HISS run on La2Ir2Pt2P3 in I-4m2, (100) surface, 4.1 Å film finished: density of states within about 0.2 eV of the Fermi energy = 0.442 states/eV per atom
DFT (r2SCAN) run on AlIn3N2P2 in Pmm2, P_Al× center, simulation box of 32 atoms finished: density of states within about 0.4 eV of the Fermi energy = 0.067 states/eV per atom
hybrid DFT (HSE06) run on L12 Fe3Ga in Pm-3m, Li substituting for Fe, 1 in 24 (remark: doubtful: it includes the strain energy of another functional's geometry) finished: energy of substitution = 0.3 eV
DFT-PBEsol run on Sr8N4O (001) in F-43m, t_film = 10.8 Å finished: work function φ = 2.6 eV
DFT (LDA) run on chalcopyrite silver gallium sulfide, N_S center, 1-in-16 replacement (remark: doubtful) finished: net spin magnetic moment per cell = 0.000 μB, largest single-site spin moment (m_max) = 0.000 μB
r²SCAN+rVV10 run on CoCuAl2 in Fm-3m finished: formation energy = -0.3 eV/atom
r²SCAN-L run on InPd4La2Si3 in P-4m2, H_i× center, vs. pure elements, 30 atoms/cell (remark: doubtful: it includes the strain energy of another functional's geometry) finished: ΔEf = 0.2 eV
hybrid DFT (HSE06) run on cadmium metastannate (CdSnO3) in P21/m, (010)-oriented surface, t_film = 11.4 Å finished: avg. NN distance rNN = 2.014 Å, distance between the top and bottom atomic planes of the slab = 10.44 Å, shortest interatomic distance = 1.921 Å